Calculated properties

With Boltzmann equation in PET-MAD, on a structure that the potential relaxed and DFT didn't, we obtain for La2O2Te (space group I4/mmm) (temperature: 300) an orientationally averaged κ_ph at room temperature from the BTE with MLIP force constants of 9.12 W/(m K), a MLIP-BTE lattice thermal conductivity κ_L in the best-conducting direction at room temperature of 11.04 W/(m K), a MLIP-BTE phonon thermal conductivity at room temperature, minimised over all directions of 5.28 W/(m K), a κ_ph anisotropy ratio (max/min, 300 K, MLFF + BTE) of 2.09, a direction-averaged LTC in the isotopically pure limit at room temperature (MLP-based phonon BTE) of 9.30 W/(m K) and an average phonon linewidth-to-frequency ratio at room temperature from the Boltzmann transport equation with a machine-learned interatomic potential of 1.4 %.
With PBEsol, we obtain for orthorhombic Rh2BiAs (space group Pmn2_1) a mass per unit volume of 11.54 g/cm^3 and a D(E_F) of 0.44 per eV per atom.